crystal & case & theory & remark & thermodynamically stable charge state with E$_F$ at the valence band maximum of amorphous La$_2$O$_3$ [e] & equilibrium charge state at E$_F$ = E$_C$ in a-La$_2$O$_3$ [e] \\
\hline
V_O defect in the interface region of a-La$_2$O$_3$ on a-HfO$_2$ & at a depth of 1.5 Å in amorphous La$_2$O$_3$ from interface 2, with 1 Hf and 2 La nearest neighbors & HISS & one site in one model; shallow levels aren't counted; a lower structure may be missing & 2 & 0.00 \\
V_O with added H near the a-La$_2$O$_3$/a-SiO$_2$ interface & in the amorphous La$_2$O$_3$, 2.4 Å away from interface 1 & TASK & one site in one model; shallow levels aren't counted; the passivant doesn't stay bonded at the defect; includes a wider rearrangement of the stack; its depth differs with its charge & 3 & -1 \\